At the r²SCAN level, RhCoLaAs2 [P4/nmm, tetragonal] shows an imaginary part of the interband dielectric function at 0.5 eV of 68, an imaginary part of the interband dielectric function at 0.75 eV of 34, an imaginary part of the interband dielectric function at 1 eV of 24, an imaginary part of the interband dielectric function at 1.25 eV of 17, an imaginary part of the interband dielectric function at 1.5 eV of 14 and an imaginary part of the interband dielectric function at 2 eV of 12.

According to r²SCAN, SrIrSn3 [I4mm] has an imaginary part of the interband dielectric function at 0.5 eV of 48, an imaginary part of the interband dielectric function at 0.75 eV of 30, an imaginary part of the interband dielectric function at 1 eV of 33, an imaginary part of the interband dielectric function at 1.25 eV of 53, an imaginary part of the interband dielectric function at 1.5 eV of 23 and an imaginary part of the interband dielectric function at 2 eV of 16.

At the r²SCAN+rVV10 level, Bi3Te4 [R-3m, rhombohedral] shows an imaginary part of the interband dielectric function at 0.5 eV of 75, an imaginary part of the interband dielectric function at 0.75 eV of 31, an imaginary part of the interband dielectric function at 1 eV of 14, an imaginary part of the interband dielectric function at 1.25 eV of 9.4, an imaginary part of the interband dielectric function at 1.5 eV of 27 and an imaginary part of the interband dielectric function at 2 eV of 58.

At the r²SCAN level, Ru2Sm3Ge4 [C2/m, monoclinic] shows an imaginary part of the interband dielectric function at 3 eV of 13 and an imaginary part of the interband dielectric function at 5 eV of 9.8.

At the r²SCAN level, SnAl4Zn3Sr2 [P-4m2, tetragonal] shows an imaginary part of the interband dielectric function at 3 eV of 20 and an imaginary part of the interband dielectric function at 5 eV of 5.4.

At the r²SCAN level, ZnPt5Ta4 [P4/mmm, tetragonal] shows an imaginary part of the interband dielectric function at 3 eV of 14 and an imaginary part of the interband dielectric function at 5 eV of 11.

According to r²SCAN, ordered VW0.5Mo1.5 [Cmmm, orthorhombic] has an imaginary part of the interband dielectric function at 3 eV of 22 and an imaginary part of the interband dielectric function at 5 eV of 17.

According to r²SCAN, OsZnBa2O6 [Fm-3m, cubic] has an imaginary part of the interband dielectric function at 0.5 eV of 1.6, an imaginary part of the interband dielectric function at 0.75 eV of 0.15, an imaginary part of the interband dielectric function at 1 eV of 0.00, an imaginary part of the interband dielectric function at 1.25 eV of 0.00, an imaginary part of the interband dielectric function at 1.5 eV of 0.00 and an imaginary part of the interband dielectric function at 2 eV of 0.27.